DFT results

indium zinc oxide (amorphous, 1 In per 1 Zn), O atom (bonded to 3 In and 2 Zn at 2.06 to 2.29 Å), pristine, quenched model 6 | HSE06 on r2SCAN geometries (remark: such values missed their lab check; a learned potential made the glass) | ¹⁷O quadrupolar coupling constant C_Q 1.33 MHz
gallium zinc oxide (amorphous, 5 Ga per 1 Zn), O atom (bonded to 3 Ga; 3.45 Å from the defect) at an O vacancy holding one H (charge -1; as H on metal; the missing O was bonded to 2 Ga and 1 Zn; nearest metals Ga at 1.4 Å, Ga at 1.8 Å, Zn at 2.8 Å, Ga at 3.2 Å and Ga at 3.3 Å) | DFT (r2SCAN) (remark: such values missed their lab check; a learned potential made the glass; metals trap two of the electrons) | ¹⁷O quadrupolar coupling constant C_Q 5.22 MHz | quadrupolar asymmetry parameter η_Q 0.35
amorphous In-Ga-Zn oxide (In:Ga:Zn = 3:2:1), O atom (bonded to 2 In and 2 Ga at 1.86 to 2.37 Å), defect-free, quenched sample 7 | HSE06 on r2SCAN geometries (remark: such values missed their lab check; a learned potential made the glass; the sign means little, as η is near 1) | ¹⁷O quadrupolar coupling constant C_Q 2.94 MHz
gallium zinc oxide (amorphous, 2 Ga per 1 Zn), O atom (bonded to 1 Ga and 2 Zn; 3.33 Å from the defect) at an O vacancy (charge 0; the missing O was bonded to 2 Ga and 1 Zn; nearest metals Ga at 1.4 Å, Ga at 1.7 Å, Zn at 2.1 Å, Ga at 3.5 Å and Ga at 3.8 Å) | LAK on r2SCAN geometries (remark: such values missed their lab check; a learned potential made the glass) | ¹⁷O quadrupolar coupling constant C_Q 5.19 MHz
amorphous Ga-Zn oxide (Ga:Zn = 1:5), O atom (bonded to 4 Zn at 1.90 to 2.06 Å), defect-free, quenched sample 5 | DFT (r2SCAN) (remark: such values missed their lab check; a learned potential made the glass) | ¹⁷O quadrupolar coupling constant C_Q 2.95 MHz | quadrupolar asymmetry parameter η_Q 0.44
amorphous In-Ga oxide (In:Ga = 2:1), O atom (bonded to 3 Ga; 2.65 Å from the defect) at an O vacancy holding two H (charge 0; as two H on metals; the missing O was bonded to 2 In and 2 Ga; nearest metals Ga at 2.0 Å, Ga at 2.0 Å, In at 2.6 Å, In at 2.6 Å and Ga at 3.5 Å) | LAK on r2SCAN geometries (remark: such values missed their lab check; a learned potential made the glass) | ¹⁷O quadrupolar coupling constant C_Q 4.40 MHz
indium gallium oxide (amorphous, 1 In per 2 Ga), O atom (bonded to 4 In at 2.10 to 2.50 Å), pristine, quenched model 6 | HSE06 on r2SCAN geometries (remark: such values missed their lab check; a learned potential made the glass) | ¹⁷O quadrupolar coupling constant C_Q 3.33 MHz
amorphous phase of In-Ga-Zn-O with 10:1:1 cation stoichiometry, O atom (bonded to 4 In; 3.25 Å from the defect) at interstitial H (charge -1; as a hydroxyl; nearest metals In at 2.7 Å, In at 2.8 Å, In at 2.8 Å, In at 3.0 Å and In at 3.0 Å) | HSE06 on r2SCAN geometries (remark: such values missed their lab check; a learned potential made the glass; metals trap two of the electrons, and in HSE06 such forms are almost never as stable as charge +1; includes a lasting rearrangement of the glass) | ¹⁷O quadrupolar coupling constant C_Q 3.93 MHz
amorphous phase of In-Ga-Zn-O with 1:2:1 cation stoichiometry, O atom (bonded to 2 In, 1 Ga and 1 Zn; 2.87 Å from the defect) at interstitial H (charge -1; as H on metal; nearest metals Ga at 1.6 Å, Zn at 2.1 Å, In at 2.8 Å, Zn at 3.0 Å and Zn at 3.2 Å) | DFT (r2SCAN) (remark: such values missed their lab check; a learned potential made the glass; usually not the lowest form at this charge) | ¹⁷O quadrupolar coupling constant C_Q 2.88 MHz | quadrupolar asymmetry parameter η_Q 0.72
indium zinc oxide (amorphous, 1 In per 5 Zn), O atom (bonded to 4 Zn; 2.66 Å from the defect) at interstitial H (charge -1; as a hydroxyl; nearest metals Zn at 2.4 Å, Zn at 2.4 Å, Zn at 2.5 Å, Zn at 2.6 Å and Zn at 2.6 Å) | DFT (r2SCAN) (remark: such values missed their lab check; a learned potential made the glass; it may ionize in a larger cell; metals trap two of the electrons, and in HSE06 such forms are almost never as stable as charge +1; includes a lasting rearrangement of the glass) | ¹⁷O quadrupolar coupling constant C_Q -1.69 MHz | quadrupolar asymmetry parameter η_Q 0.87
indium zinc oxide (amorphous, 5 In per 1 Zn), O atom (bonded to 4 In at 2.15 to 2.20 Å), pristine, quenched model 4 | DFT (r2SCAN) (remark: such values missed their lab check; a learned potential made the glass) | ¹⁷O quadrupolar coupling constant C_Q 1.73 MHz | quadrupolar asymmetry parameter η_Q 0.32
indium gallium oxide (amorphous, 3 In per 1 Ga), O atom (neighbours Ga at 1.86 Å (which has 3 O), In at 2.13 Å (5 O), In at 2.21 Å (5 O); 1.88 Å from the defect) at an O vacancy with one H 3.6 Å away (charge -1; as H on metal; the missing O was bonded to 3 In and 1 Ga; the metals nearest to the vacant site are Ga at 1.3 Å, In at 1.7 Å, In at 2.6 Å, In at 2.6 Å and In at 3.7 Å) | HSE06 on r2SCAN geometries (remark: such values missed their lab check; a learned potential made the glass; metals trap two of the electrons, and in HSE06 such forms are almost never as stable as charge +1; the sign means little, as η is near 1) | ¹⁷O quadrupolar coupling constant C_Q 4.14 MHz | quadrupolar asymmetry parameter η_Q 0.89